HfSe₂SnTe₂ [#6], free-standing 2D crystal, 2 ML
functional: DFT (LDA)
DOS within ~0.2 eV of E_F: 0.216 states/eV per atom